Q: What does rev-vdW-DF2 give for Mo2Pt2Se5Te3 (Pm)?
A: The average Mo-site bond length (8 nearest neighbors) is 2.729 Å.

Task: estimate the r²SCAN result for Mo1 Ta1 W4 (C2/m).
Answer: average Mo-site bond length (8 nearest neighbors) 2.760 Å